Computed values

HSE gives Bi$_\text{Sn}$ (site 2 of 3) in ordered Sn$_{0.1875}$Si$_{0.8125}$ (Pm) (1 in every 6 substituted) a calculated occupied-unoccupied gap of 0.000 eV. HSE gives neutral Hg$_\text{Cd}$ (next to 1 Se and 3 Te) in Cd$_{2}$Hg$_{2}$Se$_{3}$Te (P3m1) (supercell of 32 atoms) a calculated occupied-unoccupied gap of 0.068 eV. HSE predicts that neutral Y$_\text{i}$ in Y$_{8}$CGe$_{3}$Te$_{4}$ (R$\bar{3}$m) (supercell of 32 atoms) (remark: doubtful: the moment doesn't fit the electron count, so bands are partly filled on this k-mesh) has a calculated occupied-unoccupied gap of 0.000 eV, a total spin magnetic moment of the cell of 1.25 Bohr magnetons and a largest single-site spin moment (m$_{max}$) of 0.164 Bohr magnetons. HSE06+D3(BJ) gives Al$_\text{Pt}$ (site 3 of 5) in Pt$_{5}$S$_{4}$Se$_{5}$Te (P3m1) (1 in every 15 substituted) a calculated occupied-unoccupied gap of 0.000 eV.